Simulation summary

tetragonal Ca2 Ge1 N4 Si1 [I4̄, no. 82]
functional: PBEsol
remark: without LO-TO splitting
top zone-centre optical mode: 828 cm^-1

orthorhombic Mg1 Pb1 Se2 [Pmn2₁, no. 31]
functional: PET-OMAD-S (machine-learned potential)
remark: without LO-TO splitting
top zone-centre optical mode: 289 cm^-1